First-principles data

Compound & Symmetry & System & Method & Remark & Result \\
\hline
C$_2$H$_{12}$N$_{12}$O$_4$ & C2/c, No. 15 & at 3 GPa & rVV10 & doubtful: two programs disagree under rVV10 & electron band mass 8.73 m_0 \\
ordered PtNiGe$_{1.5}$Si$_{0.5}$ & Pm, No. 6 & - & PBEsol & - & ΔH$_f$ -0.50 eV atom⁻¹ \\
Bi$_2$SeO$_6$ & Ccce, No. 68 & - & MACE-MPA-0 (machine-learned potential) & - & atomic volume 14.4 Å³ per atom \\
CsVAs2Se7 & C2 & - & PBEsol & - & theoretical density 4.606 g/cm^3; mean NN distance 2.528 angstrom; cell length a 9.503 angstrom; b lattice parameter 9.656 angstrom; unit-cell edge length c 7.142 angstrom; β (conventional cell) 102.7 ° \\